DFT results

With HSE06, we obtain for PdSc2Zr (110) (P4/mmm) (9.3 Å thick film) a work function of 3.41 eV.
Calculations on Br4Cl2SeTl2 (I4/m) with PBEsol yield a unit cell dimension a of 7.215 angstrom and a cell length c of 9.824 angstrom.
Calculations on Fe on the Rh site (Fe_{Rh}) in Al3Cu2Hf3Rh (P31m) (1/6 substitution) with r2SCAN yield a unit cell dimension a of 6.464 angstrom, a cell length c of 4.047 angstrom, an average of the 9 shortest interatomic distances from the doping site of 2.566 angstrom and a relative change in volume per atom of -0.491 %.
With PBEsol, we obtain for CoFeMnV (110) (F-43m) (8.0 Å thick film) (remark: doubtful) a DOS near EF (about ±0.2 eV) of 0.878 states/eV per atom, a spin polarization near the Fermi level of -17.42 % and a maximum local spin moment of 2.726 μ_B.
With r2SCAN, we obtain for As on the Te site (As_{Te}) (next to 4 Cd) in Cd3PbSe2Te2 (Cm) (1/8 substitution) (remark: doubtful) a total spin moment per cell of 0.333 μ_B and a maximum local spin moment of 0.032 μ_B.
With LDA, we obtain for CuF12V2 (P-1) (remark: doubtful) a CBM effective mass of 7.47 m₀.
Calculations on O6Sb2Zn3 (P21/c) with r2SCAN yield a ΔEf of -1.52 eV/atom.
Calculations on Ir4Mo5Ni (P4/mmm) with r2SCAN yield a ΔEf of -0.23 eV/atom.
Calculations on Si on the Bi site (Si_{Bi}) in rocksalt BiLu (Fm-3m) (doped with 12.5% silicon) with r2SCAN yield a unit cell dimension a of 6.147 angstrom, an average of the 6 shortest interatomic distances from the doping site of 2.921 angstrom and a relative change in volume per atom of -2.882 %.
With PBEsol, we obtain for Pb6Se5Te (C2/m) a mean atomic volume of 29.3 Å³/atom.
Calculations on AgPSr (P63/mmc) with PBEsol yield a ΔEf of -0.80 eV/atom.
Calculations on AgBi3Br2O4 (110) (Amm2) (5.9 Å thick film) with vdW-DF2 yield an ionization energy of 5.33 eV.
Calculations on Al5Co4Fe (P4/mmm) with r2SCAN yield a DOS near EF (about ±0.2 eV) of 0.330 states/eV per atom, a spin polarization near the Fermi level of -33.76 % and a maximum local spin moment of 0.494 μ_B.
With PBEsol, we obtain for Co substituting for Au (site 2 of 4) in Au9AgIn2 (P4/mmm) (1 in 18) an energy of substitution of 0.72 eV.
Calculations on Ni2Ru3Ta3 (P4mm) with r2SCAN yield a DOS near EF (about ±0.4 eV) of 1.008 states/eV per atom.
With mBEEF, we obtain for a neutral Mg vacancy (site 2 of 2) in Mg3Pt12Bi (P4/mmm) (32-atom cell) a DOS near EF (about ±0.4 eV) of 0.678 states/eV per atom.